First-principles data

Within DFT (LDA), Pb4FeSb6S14 (P21/c) is found to have a high-frequency dielectric constant of 22.0.
When TmNi2B2C (I4/mmm) is measured, a = 3.49, c = 10.628 Å (5 K, 11B-enriched, neutron powder diffraction). Within PBE+D3, thulium nickel borocarbide (I4/mmm) is found to have a lattice parameter a of 3.463 Å and a length of lattice vector c of 10.419 Å.